Calculated properties

We ran HSE06 on the tungsten-lanthanum pair (WHf–LaHf) in monoclinic HfO2 (P21/c) (charge -2, spin 3/2, about C1 symmetry, nucleus: Hf with 7 O at 2.06 to 2.19 Å, 3.2 Å from the atom with the most spin) (remark: hardly checked against measurements for such a metal; the isotropic part lacks core polarization) and found that its smallest-magnitude principal value of the ¹⁷⁷Hf hyperfine tensor is 7.25 MHz, its principal component of A(¹⁷⁷Hf) with the second-largest magnitude is 7.54 MHz and its principal component of A(¹⁷⁷Hf) with the largest absolute value is 7.78 MHz.